compound	system	method	remark	result
gaseous Ru(dmbd)(CO)3	name: tricarbonyl(2,3-dimethylbutadiene)ruthenium	binary-encounter-Bethe (BEB) theory on Hartree-Fock orbitals with an ωB97M-V threshold	not checked against measurements; Hartree-Fock's electronic state may differ from DFT's	total electron-impact ionization cross section at 70 eV 26.1 Å²; total electron-impact ionization cross section at 100 eV 26.1 Å²; total electron-impact ionization cross section at 200 eV 21.5 Å²; total electron-impact ionization cross section at 500 eV 13.1 Å²; total electron-impact ionization cross section at 1000 eV 8.02 Å²
Ir3/Pt(111)	lowest-energy isomer identified, without surface reaction	r2SCAN+rVV10	this method missed its lab check; the program warned about an electronic state	E_form per atom (vs. bulk metal) 1.81 eV; mean adsorption energy per atom relative to free atoms (positive = exothermic) 5.76 eV
F in place of one Ti atom in the top plane of the Si/Ti-terminated C54-TiSi2(131) surface	F relaxes to an off-site position, axes chosen so that a < b < c	RPBE on rescaled rev-vdW-DF2 geometries	the same calculation in rev-vdW-DF2 missed its lab check on pure metals; metastable, as the impurity lies lower away from the site	formation energy of substitutional F on the Ti site relative to HF(g) − 1/2 H2(g) and Ti(s) 0.80 eV
aqueous equilibrium [MnCl3(H2O)2]⁻ + Cl⁻ ⇌ [MnCl4]²⁻ + 2 H2O	-	PBE0-D3(BJ)/SMD//B3LYP-D4 with 12 explicit outer waters	the same calculation in ωB97M-V/SMD missed its lab check; the method's mean absolute error on like measurements is 2.2 log units	base-10 logarithm of the binding constant K at 25 °C -2.6